First-principles data

Calculations on La2Ni2Ge (Immm) with r2SCAN yield a mean energy for a set of vacant lattice sites of 1.12 eV.
With r2SCAN, we obtain for orthorhombic Ga5Pd2Sc5 (No. 71) a mean energy for a set of vacant lattice sites of 1.40 eV.
Calculations on trigonal AlRh2Ge2 (No. 164) with r2SCAN yield a mean energy for a set of vacant lattice sites of 1.25 eV.
With r2SCAN, we obtain for cubic Ga2NiCo (No. 225) a mean energy for a set of vacant lattice sites of 0.20 eV.